DFT results

- stannite copper cadmium germanium selenide (I-42m): DFT-LDA atomic volume 22.2 Å³ per atom